DFT results

single Pb atom on freestanding monolayer 1H-MoSe<sub>2</sub> with an O_Se substitutional defect in the upper face | HSE06+rVV10 on r2SCAN+rVV10 geometries (remark: the same calculation in r2SCAN+rVV10 missed its lab check) | −ΔE<sub>ads</sub> at the most stable site, relative to the free atom 1.37 eV | energy at the top of the pass-through barrier, relative to the atom far from the sheet 3.30 eV | energy relative to an adatom on the pristine sheet at its deepest site -0.30 eV | transition-state energy of through-layer migration, adatom on the pristine layer as reference 4.37 eV
molybdenum (Im-3m, #229), complex of an interstitial C atom and a substitutional Cl_Mo defect, pair at 3.83 Å in a cell of 108 lattice sites, no bridging host atoms, 6 Mo in the first shell of C | r2SCAN (remark: not checked against measurements; the interaction reaches far, so further shells and periodic images may matter) | E<sub>b</sub> (positive if bound) 0.287 eV